Calculated properties

Crystal; Space group; Method; Remark; Result
monoclinic MgMnV₂O₆; No. 8; r2SCAN+U; -; mean spins with what they induce (Mn) 5 μB
tetragonal Co₂NiZnC; No. 123; DFT-r2SCAN; With all its spins parallel, the crystal lies 30 meV per spin above this order in r2SCAN, which is far more than in the model. So its spins don't follow the model, and none of these values can be relied on; mean spins with what they induce (Co) 1.48 μB
orthorhombic Sr₄MnTiO₈; No. 65; r2SCAN+U; -; mean spins with what they induce (Mn) 3 μB
CuHgPdO4; Imma; r2SCAN+U; -; mean spins with what they induce (Cu) 1 μB
tetragonal CuCrSbO₆; No. 102; DFT-r2SCAN; -; "mean spins with what they induce (Cu) 1.75 μB; mean spins with what they induce (Cr) 1.76 μB"
layered LiFeO2; R-3m; r2SCAN+U; -; mean spins with what they induce (Fe) 5 μB
monoclinic LiTlOs₂O₈; No. 12; DFT-r2SCAN; -; mean spins with what they induce (Os) 1 μB
Mg14ZnVO16; P4/mmm; DFT-r2SCAN; -; mean spins with what they induce (V) 2.96 μB